First-principles data

Ga2GeSbAs (Imm2) (wavelength: 850, thickness: 800, diameter: 10, bias: 2.8, gap: HSE06, bands: hse06) was studied in AMSET (on HSE06's bands), where its mobility of electrons in the photodiode equals 3227.9 cm²/(V s) and its mobility of holes in the photodiode equals 1488.5 cm²/(V s).

Within AMSET (on r2SCAN's bands), ordered Cd<sub>0.5</sub>Zn<sub>0.5</sub>Ge<sub>0.5</sub>Si<sub>0.5</sub>As<sub>2</sub> (I-4) (wavelength: 630, thickness: 500, diameter: 5, bias: 0, gap: HSE06, bands: semilocal) is found to have a mobility of electrons in the photodiode of 4938.8 cm²/(V s) and a mobility of holes in the photodiode of 536.8 cm²/(V s).

Within AMSET (on r2SCAN's bands), SbAsSe2S (P21/c) (wavelength: 430, thickness: 500, diameter: 20, bias: 1.2, gap: HSE06, bands: semilocal) is found to have a mobility of electrons in the photodiode of 17.3 cm²/(V s) and a mobility of holes in the photodiode of 42.5 cm²/(V s).